Computed values

Sc$_3$Al$_2$BN$_6$ (#12); DFT (r2SCAN) (remark: doubtful: it includes the strain energy of another functional's geometry); formation energy from the elements: -1.4 eV/atom
tongbaite (Cr$_3$C$_2$); DFT (PBE); formation energy from the elements: -0.2 eV/atom; vs experimental value: formation enthalpy = -92.1 kJ/mol (298 K)
ScGa$_2$AlN$_4$ (#99); MACE-MPA-0 (machine-learned potential); formation energy from the elements: -0.8 eV/atom
AgInSn (#156); TPSS (remark: doubtful: it includes the strain energy of another functional's geometry); formation energy from the elements: 0.0 eV/atom